crystal	space group	functional	difference between the lowest direct and fundamental band gaps (E_dir − Eg) in DD-r2SCANH [eV]
Ba2ZrS4	No. 139	DD-r2SCANH with spin-orbit coupling	0.13